Q: What does DFT (r2SCAN) give for an O atom (bonded to 3 Ga at 1.84 to 1.88 Å) in amorphous Ga-Zn oxide (Ga:Zn = 5:1) (defect-free, quenched sample 2) (remark: such values missed their lab check; a learned potential made the glass)?
A: The C_Q(¹⁷O) is 5.10 MHz and the EFG tensor asymmetry is 0.27.

Q: What does DFT (r2SCAN) give for an O atom (of a hydroxyl; neighbours In at 2.18 Å (which has 5 O), In at 2.23 Å (6 O), In at 2.52 Å (6 O); H at 0.970 Å; 0.97 Å from the defect) at interstitial H (charge +1; as a hydroxyl; nearest metals In at 2.6 Å, In at 2.6 Å, In at 2.8 Å, Ga at 3.3 Å and In at 3.3 Å) in InGaZnO4 with an amorphous structure (remark: such values missed their lab check; a learned potential made the glass)?
A: The C_Q(¹⁷O) is -6.61 MHz and the EFG tensor asymmetry is 0.69.